Sc₂Ru₃Ir (space group P6₃/mmc, #194) was studied in r²SCAN, where its average volume of scandium atoms by Bader partitioning equals 10.6 Å^3, its average volume of ruthenium atoms by Bader partitioning equals 18.1 Å^3 and its average volume of iridium atoms by Bader partitioning equals 21.7 Å^3.